{"formula": "Si(100)-(2×1):H with one H on each dimer atom", "case": "etch step Cl2(g) → Cl (on a further Si) + Cl (on the site's own Si and its neighbour Si), with the surface's Si-Si (the named bond) parted (the first reaction of Cl2 near the Si-Si dimer bond of (*Si)2(*SiH)SiCl), 1.18 nm² cell", "xc": "HSE06-D3(BJ)//r2SCAN+rVV10", "remark": "r2SCAN+rVV10 missed its lab check on barriers; another bond may react more easily", "activation energy from the adsorbed state [eV]": 0.58, "transition-state energy relative to the separated reactants [eV]": 0.28, "Eb,rev [eV]": 1.87, "Ea,overall (largest rise from any state to a later one) [eV]": 0.58}
{"formula": "α-cristobalite SiO2(101) with 4.9 single silanols per nm²", "case": "etch step (*NH)3SiF + CH3F(g) → (*NH)2SiF2 + *NH(CH3) (CH3F breaking the Si-N back bond; NH in place of three of the site's O neighbours), 1.63 nm² cell", "xc": "r2SCAN+rVV10", "remark": "this method missed its lab check on barriers", "activation energy from the adsorbed state [eV]": 2.59, "transition-state energy relative to the separated reactants [eV]": 2.20, "Eb,rev [eV]": 2.82}